Computed values

[HSE06@PBE] ordered AlTe0.5Se0.25S0.25, two-dimensional (2D) nanosheet (remark: doubtful): ionization potential = 5.5 eV
[GGA-PBEsol] BiSbTe3, two-dimensional (2D) nanosheet, strained +3% along both in-plane axes: ionization potential = 5.3 eV